According to r²SCAN+rVV10 on rev-vdW-DF2 geometries, an ordered monolayer of the carboxylic acid C9H18O2 (R-COOH → RCOO* + H*, R = octyl, H* on a surface anion) on bare rutile GeO₂(110) (remark: not checked against measurements; sensitive to the slab's thickness; a small difference, which magnifies errors; at one density or more, protons moved, so the layer isn't quite the equation's product) has an energy change per molecule added on taking the packing density from 3.74 to 4.20 per nm² (negative if energy is released) of -1.1 eV. At the optB88-vdW on rev-vdW-DF2 geometries level, an ordered monolayer of the carboxylic acid C9H18O2 (R-COOH → RCOO* + ½ H2, R = octyl) on Re(0001) (clean surface) (remark: not checked against measurements; a small difference, which magnifies errors) shows an energy change per molecule added on taking the packing density from 3.81 to 4.36 per nm² (negative if energy is released) of -2.6 eV and an energy change per molecule added on taking the packing density from 4.36 to 5.08 per nm² (negative if energy is released) of -2.3 eV. At the optB88-vdW on rev-vdW-DF2 geometries level, an ordered monolayer of the carboxylic acid C13H10O2 (R-COOH → RCOO* + H*, R = biphenyl-4-yl, H* on a surface anion) on bare monoclinic ZrO₂(1̄11) substrate (remark: not checked against measurements; a small difference, which magnifies errors) shows an energy change per molecule added on taking the packing density from 2.25 to 4.51 per nm² (negative if energy is released) of -2.7 eV. At the rev-vdW-DF2 level, an ordered monolayer of the phosphonic acid C7H9O3P (R-PO(OH)2 → RPO3H* + H*, R = benzyl, H* on a surface anion) on pristine (0001) face of the α polymorph of Al₂O₃ (remark: not checked against measurements; a small difference, which magnifies errors; at one density or more, protons moved, so the layer isn't quite the equation's product; at one density or more, includes a rearrangement of the surface) shows an energy change per molecule added on taking the packing density from 2.56 to 3.41 per nm² (negative if energy is released) of -1.9 eV.